Compound; Case; Theory; Isotropic ¹³C hyperfine coupling a [MHz]; Axial ¹³C hyperfine coupling b (A∥ = a + 2b) [MHz]; Net spin on the atom (in its Voronoi cell) [electrons]; Net s spin on the atom (in its PAW sphere) [electrons]; Net p spin on the atom (in its PAW sphere) [electrons]
4H-SiC; Be atom occupying a Si lattice site (BeSi), 4H polytype, charge -1, spin 1/2, on the hexagonal site of Si, about Cs symmetry, nucleus: C with 1 Be at 1.83 Å and 3 Si at 1.85 to 1.86 Å, 3.21 Å from the atom with the most spin, mean of 2 alike; HSE06; 10.1; 4.83; 0.043; 0.003; 0.025